Simulation summary

LDA run on orthorhombic MgCdO2 in Pmmn (remark: doubtful: it includes the strain energy of another functional's geometry) finished: energy relative to the R-3m phase = 11.27 meV per atom
r2SCAN run on Ca2SeTe in P4/mmm finished: energy relative to the R-3m phase = 27.52 meV per atom
rev-vdW-DF2 run on trigonal BSe in P-3m1 finished: energy relative to the R-3m phase = 3.32 meV per atom
LDA run on trigonal Mg2SSe in P3m1 finished: energy relative to the R-3m phase = 59.61 meV per atom
WC run on Y2C in P63/mmc (remark: doubtful: it includes the strain energy of another functional's geometry) finished: energy relative to the R-3m phase = 35.89 meV per atom
RPA@r²SCAN run on rhombohedral CaMgSe2 in R3m finished: energy relative to the R-3m phase = 87.40 meV per atom
rigid-ion Morse (force field) run on tetragonal SrCaO2 in P4/mmm finished: energy relative to the R-3m phase = 34.55 meV per atom
LDA run on rhombohedral Ba2SeTe in R3m finished: energy relative to the R-3m phase = 80.48 meV per atom
SCAN run on trigonal AgAlS2 in P3m1 (remark: doubtful: it includes the strain energy of another functional's geometry) finished: energy relative to the R-3m phase = 26.13 meV per atom